DFT results

We ran RPBE on a substitutional phosphorus impurity (PCo) in cobalt (Co) in Fm-3m and found that its solute local moment is 0.0 Bohr magnetons and its change in total magnetic moment due to the defect is -3.0 Bohr magnetons.